Calculated properties

## MnFe2Al3 (P4/mmm), at 8 GPa
HSE06 results
calculated VBM–CBM gap: 0.00 eV